First-principles data

Nb2AlC MAX phase [P63/mmc] by r2SCAN (remark: not checked against measurements) -> Fermi surface area (both spin channels included) 22.9 Å⁻², ⟨vF⟩ 6.12 ×10⁵ m/s, N(EF) 0.394 states/(eV atom)
L12 ScGa3 [Pm-3m] by r2SCAN (remark: not checked against measurements) -> Fermi surface area (both spin channels included) 33.2 Å⁻², ⟨vF⟩ 9.49 ×10⁵ m/s, N(EF) 0.430 states/(eV atom)
hexagonal LiPt [P-6m2] by PBEsol (remark: not checked against measurements) -> Fermi surface area (both spin channels included) 31.5 Å⁻², ⟨vF⟩ 9.30 ×10⁵ m/s, N(EF) 0.302 states/(eV atom)
tetragonal YCu2Si2 [I4/mmm] by r2SCAN with spin–orbit coupling (remark: not checked against measurements) -> Fermi surface area (both spin channels included) 19.1 Å⁻², ⟨vF⟩ 8.34 ×10⁵ m/s, N(EF) 0.234 states/(eV atom)